First-principles data

Calculations on an In atom (bonded to 6 O; to 5 O without the defect; 3.17 Å from the defect) at interstitial H (charge -1; as H on metal; nearest metals Ga at 1.7 Å, In at 1.9 Å, In at 3.0 Å, Ga at 3.0 Å and In at 3.2 Å) in amorphous In-Ga-Zn oxide (In:Ga:Zn = 2:1:2) with r²SCAN (remark: not checked against measurements; a learned potential made the glass; usually not the lowest form at this charge; without the cell's charged background, about 0.2 eV higher per unit of positive charge; with the core hole its sign may differ) yield an initial-state contribution to the In 1s binding energy shift from the average over In atoms in the defect-free film of 0.24 eV and an initial-state In 1s core-level binding energy shift relative to the same atom in the defect-free structure of -0.05 eV. Calculations on an In atom (bonded to 6 O; 3.25 Å from the defect) at interstitial H (charge -1; as a hydroxyl; nearest metals Zn at 2.3 Å, Zn at 2.6 Å, In at 2.9 Å, In at 3.0 Å and In at 3.3 Å) in a-InGaZnO₄ (low density, 5.24 g/cc) with r²SCAN (remark: not checked against measurements; a learned potential made the glass; metals trap two of the electrons, and in HSE06 such forms are almost never as stable as charge +1; without the cell's charged background, about 0.2 eV higher per unit of positive charge; with the core hole its sign may differ) yield an initial-state contribution to the In 1s binding energy shift from the average over In atoms in the defect-free film of -0.37 eV and an initial-state In 1s core-level binding energy shift relative to the same atom in the defect-free structure of 0.21 eV.